{"compound": "TaSn2Se4Te2", "space_group": "C2/m, #12", "method": "GGA-PBEsol", "average distance d_avg from Sn to the 6 nearest atoms [Å]": 2.830}
{"compound": "MoSiC2", "space_group": "P63mc, #186", "method": "SCAN", "formation energy from the elements [eV atom⁻¹]": 0.27}